Ir(111)-(2×2) with 0.25 ML of O in fcc sites, Br atom (bonded to Ti, and to Ir of the surface; one of 3 alike) of intact adsorbed TiBr4, adsorbate coverage of 0.98 per nm² / r²SCAN ΔSCF on r²SCAN+rVV10 geometries (remark: its lab check passed, but had no case like this; at best metastable, as a reacted form is lower; a bond of the surface opens) / binding energy of the Br 3d5/2 photoemission line (zero at the Fermi level, calibrated using one measured line): 68.49 eV